HgMg3Te4 [P-43m], In substitutional on Hg (In(Hg)), 1 out of 4
functional: DFT-r2SCAN
energy of substitution: 0.24 eV

pyrochlore Lu2Ge2O7 [Fd-3m], Ga substitutional on Ge (Ga(Ge)), 1 out of 8
functional: r2SCAN+D3(BJ)-ATM+SOC
energy of substitution: 1.75 eV